DFT results

crystal  system  functional  remark  internuclear distance of the copper-oxygen bond [angstrom]  copper–chlorine bond distance to the adsorbate [angstrom]
bare Cu2O(111)  surface Cu atom (bonded to O, and to Cl of the adsorbate; 0.8 Å below the adsorbate-free surface's top heavy atom; one of 2 alike) beside reacted Si2Cl6 (split into Cl4Si2 (on Cu and O) and 2 × Cl (on Cu)), coverage 0.81 per nm²  r²SCAN+rVV10  another termination may be more stable; the surface is metastable, as it has a lower form; other products may be lower  1.84  2.09